Simulation summary

the gas-phase ion-pair formation e⁻ + SiBr2I → SiBrI⁺ + Br⁻ + e⁻ | r²SCAN-D4//ωB97X-D3(BJ) (remark: not checked against measurements) | reaction threshold energy from thermochemistry at 0 K: 7.91 eV
the gas-phase dissociative ionization e⁻ + ScCl2Br → ScCl2 + Br⁺ + 2 e⁻ | r²SCAN-D4//ωB97X-D3(BJ) (remark: not checked against measurements) | reaction threshold energy from thermochemistry at 0 K: 16.45 eV
the gas-phase dissociative ionization e⁻ + AlMe2(OSiMe3) → AlMe(OSiMe3)⁺ (rearranged) + CH3 + 2 e⁻ | PBE0-D3(BJ)//ωB97X-D3(BJ) (remark: not checked against measurements) | reaction threshold energy from thermochemistry at 0 K: 9.54 eV
gas-phase ion-pair formation e⁻ + SiMe3(NHtBu) → SiMe2(NHtBu)⁺ + CH3⁻ + e⁻ | B2GP-PLYP-D3(BJ)//ωB97X-D3(BJ) (remark: not checked against measurements) | reaction threshold energy from thermochemistry at 0 K: 9.18 eV
gas-phase ion-pair formation e⁻ + tBu-amd → CH3C(N)NC(CH3)3⁻ + tBu⁺ + e⁻, parent molecule: the neutral radical of the N,N'-di-tert-butylacetamidinato ligand | PBE0-D3(BJ)//ωB97X-D3(BJ) (remark: not checked against measurements) | reaction threshold energy from thermochemistry at 0 K: 7.58 eV
gas-phase dissociative electron attachment e⁻ + SiCl2(NMe2) → SiCl2⁻ + NMe2 | ωB97M-V//ωB97X-D3(BJ) (remark: not checked against measurements) | reaction threshold energy from thermochemistry at 0 K: 1.03 eV
the gas-phase dissociative electron attachment e⁻ + MoCp2Cl2 → MoCpCl2 + Cp⁻ | ωB97M-V//ωB97X-D3(BJ) (remark: not checked against measurements) | reaction threshold energy from thermochemistry at 0 K: 0.76 eV
gas-phase dissociative electron attachment e⁻ + Co(acac)2 → Co(acac) + acac⁻, acac: acetylacetonato | ωB97M-V//ωB97X-D3(BJ) (remark: not checked against measurements) | reaction threshold energy from thermochemistry at 0 K: 1.84 eV
reaction TaCl3(OH)(g) + e⁻ → TaCl2(OH)⁺(g) + Cl⁻(g) + e⁻ | PBE0-D3(BJ)//ωB97X-D3(BJ) (remark: not checked against measurements) | reaction threshold energy from thermochemistry at 0 K: 7.92 eV
gas-phase dissociative ionization e⁻ + FeCp(CO)2 → Fe(CO)2⁺ + Cp + 2 e⁻ | r²SCAN-D4//ωB97X-D3(BJ) (remark: not checked against measurements) | reaction threshold energy from thermochemistry at 0 K: 11.10 eV
O atom loss on electron ionization of gas-phase ClNO2 (giving the loosely bound complex ClNO⁺ and 2e⁻) | B2GP-PLYP-D3(BJ)//ωB97X-D3(BJ) (remark: not checked against measurements) | reaction threshold energy from thermochemistry at 0 K: 13.43 eV
gas-phase dissociative electron attachment e⁻ + SiH3(dmp) → SiH2(dmp)⁻ + H, dmp: 3-dimethylaminopropyl | PBE0-D3(BJ)//ωB97X-D3(BJ) (remark: not checked against measurements) | reaction threshold energy from thermochemistry at 0 K: 2.60 eV
the gas-phase dissociative ionization e⁻ + LaH(vinyl)2 → La(vinyl)2 + H⁺ + 2 e⁻ | B2GP-PLYP-D3(BJ)//ωB97X-D3(BJ) (remark: not checked against measurements) | reaction threshold energy from thermochemistry at 0 K: 16.43 eV
reaction CoOF(g) + e⁻ → CoF⁺(g) + O⁻(g) + e⁻ | ωB97M-V//ωB97X-D3(BJ) (remark: not checked against measurements; unsure, as CCSD(T) disagrees) | reaction threshold energy from thermochemistry at 0 K: 11.35 eV
the gas-phase ion-pair formation e⁻ + TiCl3(NHMe) → TiCl3⁻ + NHMe⁺ (rearranged) + e⁻ | CCSD(T)//ωB97X-D3(BJ) (remark: not checked against measurements; some of this molecule's thresholds have a large triples correction) | reaction threshold energy from thermochemistry at 0 K: 7.50 eV
gas-phase dissociative electron attachment e⁻ + RuMeCl2 → RuMeCl + Cl⁻ | ωB97M-V//ωB97X-D3(BJ) (remark: not checked against measurements; a ground state's spin is unsure) | reaction threshold energy from thermochemistry at 0 K: 0.01 eV